Calculated properties

2H-molybdenum disulfide, neutral interstitial lithium, 24-atom cell, S-rich by MACE-MPA-0 (machine-learned potential) (remark: doubtful: it includes the strain energy of another functional's geometry) → defect formation energy -1.17 eV
TaW2Mo2N5 (P-6m2, #187), neutral nitrogen vacancy defect (next to 6 W), 40-atom cell, from the pure elements by DFT (PBEsol) (remark: doubtful: it includes the strain energy of another functional's geometry) → defect formation energy 0.69 eV
WMoSe4 (Pmmn), neutral W-on-Mo antisite, 24-atom cell, from the pure elements by MACE-MPA-0+D3(BJ) (machine-learned potential) → defect formation energy 0.26 eV
HfZr3O8 (Pmm2, #25), neutral oxygen vacancy defect (site 3 of 6), 24-atom cell, from the pure elements by SevenNet-0 (machine-learned potential) → defect formation energy 6.05 eV
InGaO3 (R32, #155), neutral antisite gallium on the indium sublattice, 40-atom cell, from the pure elements by DFT (PBE) → defect formation energy -0.59 eV
half-Heusler TiPtSn (F-43m), neutral Sn vacancy, 24-atom cell, from the pure elements by DFT (PBEsol) → defect formation energy 4.49 eV
W3MoTe8 (Pmm2), neutral Mo-on-W antisite (site 2 of 3), 24-atom cell, from the pure elements by DFT (r2SCAN) (remark: doubtful: it includes the strain energy of another functional's geometry) → defect formation energy -0.67 eV
In2GaAlAs4 (R3m), neutral Al vacancy, 32-atom cell, from the pure elements by DFT (PBEsol) → defect formation energy 3.36 eV
Bi2Sb4Se2Te7 (P1, #1), neutral antimony vacancy defect (site 3 of 4), 30-atom cell, from the pure elements by r²SCAN+rVV10 (remark: doubtful: it includes the strain energy of another functional's geometry) → defect formation energy 1.62 eV
Ga5P3AsSb (Cm, #8), neutral phosphorus vacancy defect (site 2 of 3), 30-atom cell, from the pure elements by DFT (r2SCAN) → defect formation energy 3.78 eV
ScGaN2 (P3m1), neutral N vacancy (next to 3 Ga and 1 Sc), 36-atom cell, from the pure elements by PET-OMat-S (machine-learned potential) → defect formation energy 2.47 eV
Ge3Si (C2/m, #12), neutral antisite silicon on the germanium sublattice (site 2 of 2), under +0.8% of biaxial strain in the (100) plane ({111} on the underlying cubic axes), 32-atom cell, Si-rich by DFT (r2SCAN) (remark: doubtful: it includes the strain energy of another functional's geometry) → defect formation energy 0.07 eV
Sc2Ge2Te5 (P-3m1, #164), neutral antisite germanium on the tellurium sublattice (next to 6 Ge), 36-atom cell, from the pure elements by rev-vdW-DF2 (remark: doubtful) → defect formation energy 1.20 eV
Sr4Se3S (Pm-3m, #221), neutral sulfur interstitial, 32-atom cell, from the pure elements by r²SCAN+rVV10 (remark: doubtful: it includes the strain energy of another functional's geometry) → defect formation energy 0.80 eV
Sr2Sc2CAs2 (P-6m2, #187), neutral carbon vacancy defect, 28-atom cell, from the pure elements by DFT (r2SCAN) → defect formation energy 0.10 eV
TiPt3 (Cmmm), neutral Pt vacancy (site 2 of 2), under -0.5% of biaxial strain in the (110) plane, 32-atom cell, Pt-rich by DFT (PBEsol) → defect formation energy 2.08 eV